With DFT (r2SCAN), we obtain for the (111) facet of SrPd₂Au₄ (space group I4/mmm) an E_surf of 1.0 J m⁻².